With HSE06, we obtain for MgRh5 [P-62m] (+2% biaxial strain in the (0001) plane) a V/N of 14.2 A^3/atom.
Calculations on Pd1 Zr3 [Pm-3n, no. 223] with GGA-PBEsol yield a V/N of 19.8 A^3/atom.